trigonal ordered LiBr0.5I0.5 (P3m1), neutral Br vacancy (V_Br), vs. pure elements, 36 atoms/cell; PBE+D3 (remark: doubtful: it includes the strain energy of another functional's geometry); energy of formation: 4.60 eV
orthorhombic ordered CuIn0.5Al0.5O2 (Pnnm), neutral In vacancy (V_In), vs. pure elements, 32 atoms/cell; r²SCAN (remark: doubtful: it includes the strain energy of another functional's geometry); energy of formation: 6.17 eV
rhombohedral FeScO3 (R32), neutral Sc vacancy (V_Sc), vs. pure elements, 40 atoms/cell; PBEsol (remark: doubtful); energy of formation: 8.21 eV
CuPt-ordered GaAs0.5Sb0.5, neutral interstitial Ga (Ga_i), vs. pure elements, 28 atoms/cell; PBE; energy of formation: 1.60 eV